DFT (r2SCAN) gives hexagonal Ir3PtB4 [P6_3/mmc, hexagonal] a net magnetization of 0.00 μ_B/atom. DFT (r2SCAN) gives monoclinic AuI2 [C2/c, monoclinic] a net magnetization of 0.00 μ_B/atom. r2SCAN+rVV10 gives monoclinic Ba2Gd2Sn3Te8 [P2, monoclinic] a net magnetization of 0.00 μ_B/atom. DFT (r2SCAN) gives hexagonal EuCdPb [P6_3mc, hexagonal] a net magnetization of 2.34 μ_B/atom. DFT (PBE) predicts that tetragonal Sr2Bi [I4/mmm, tetragonal] has a net magnetization of 0.00 μ_B/atom. DFT (PBEsol) gives cubic LiTiMnH6 [F-43m, cubic] a net magnetization of 0.00 μ_B/atom. DFT (r2SCAN) gives monoclinic CdPd2F6 [P2_1/c, monoclinic] a net magnetization of 0.00 μ_B/atom. r2SCAN+rVV10 gives orthorhombic NiMnSe2 [Pmma, orthorhombic] a net magnetization of 0.00 μ_B/atom. HSEsol predicts that orthorhombic Zn3Al2Te6 [Pmm2, orthorhombic] has a net magnetization of 0.00 μ_B/atom. r2SCAN+rVV10 predicts that orthorhombic GdOsC2 [Amm2, orthorhombic] (remark: the magnetic order is undecided) has a net magnetization of 0.00 μ_B/atom. DFT (r2SCAN) predicts that rhombohedral Y2Pt3Cu14 [R3m, rhombohedral] has a net magnetization of 0.00 μ_B/atom. DFT (r2SCAN) predicts that orthorhombic ZnAl2Te4 [Cmc2_1, orthorhombic] has a net magnetization of 0.00 μ_B/atom. r2SCAN+rVV10 gives monoclinic Li5GeN3 [C2/m, monoclinic] a net magnetization of 0.00 μ_B/atom. DFT (PBE) predicts that tetragonal SmIrAl4Si2 [P4/mmm, tetragonal] (remark: 4f moments left out) has a net magnetization of 0.00 μ_B/atom. r2SCAN+rVV10 gives rhombohedral NaZn2GaSe4 [R-3m, rhombohedral] a net magnetization of 0.00 μ_B/atom. DFT (r2SCAN) gives YNb4C5 [R-3m] a net magnetization of 0.00 μ_B/atom.